CaCu$_{4}$Si$_{3}$ (space group P4/mmm, tetragonal) by r2SCAN => per-atom electron population of the occupied Cu(3d) states 9.7, centre of gravity of the occupied Cu 3d states with respect to the Fermi energy -3.57 eV, per-atom electron population of the occupied Si(3p) states 3.5, centre of gravity of the occupied Si 3p states with respect to the Fermi energy -3.35 eV
BaSr$_{2}$CuF$_{8}$ (space group P-1, triclinic) by r2SCAN+U => formation energy -3.6 eV atom⁻¹
InVSbO$_{6}$ (space group C2/c, monoclinic) by r2SCAN+U => magnetisation μ$_{0M}$ 0.11 T
Sr$_{2}$Ag$_{2}$BiSb (space group P-6m2, hexagonal) by r2SCAN+rVV10 => density of states at the Fermi energy 0.006 per eV per atom
Y$_{3}$AuIn$_{3}$ (space group C2/m, monoclinic) by r2SCAN => mean Bader atomic volume of yttrium 18.2 Å^3, mean Bader atomic volume of gold 30.3 Å^3, mean Bader atomic volume of indium 32.5 Å^3
Ca3Cr3(AsO4)4 (space group P21/c) by r2SCAN+U => formation energy -2.1 eV atom⁻¹
Li2UBr6 (space group P-31c) by r2SCAN+rVV10 => density ρ 4.75 g/cc
Y$_{3}$IrAg$_{2}$In$_{3}$ (space group P-62m, hexagonal) by r2SCAN => interband imaginary permittivity ε″ at 0.5 eV 57, interband imaginary permittivity ε″ at 0.75 eV 48, interband imaginary permittivity ε″ at 1 eV 26, interband imaginary permittivity ε″ at 1.25 eV 17, interband imaginary permittivity ε″ at 1.5 eV 14, interband imaginary permittivity ε″ at 2 eV 19